Computed values

Within r²SCAN+rVV10, a Ge-for-Al substitution (Ge_Al) in YScPt₄Al₂ (P-6m2) (sublattice concentration 1/8) is found to have a ΔE_sub of 0.82 eV.